Computed values

| formula | case | functional | remark | ΔEB(O 1s, initial state) with respect to the pristine-film O average [eV] | initial-state O 1s core-level binding energy shift relative to the same atom in the defect-free structure [eV] |
|---|---|---|---|---|---|
| am-InGaZnO4 | O atom (bonded to 1 In, 1 Ga and 2 Zn; to 1 In, 1 Ga and 1 Zn without the defect; 3.71 Å from the defect) at an O vacancy holding one H (charge +1; as H on metal; the missing O was bonded to 1 Ga and 2 Zn; nearest metals Zn at 1.8 Å, Zn at 2.6 Å, Ga at 3.5 Å, Zn at 3.6 Å and Zn at 3.6 Å) | r2SCAN | not checked against measurements; a learned potential made the glass; includes a lasting rearrangement of the glass; without the cell's charged background, about 0.2 eV higher per unit of positive charge; with the core hole its sign may differ | -0.21 | 0.58 |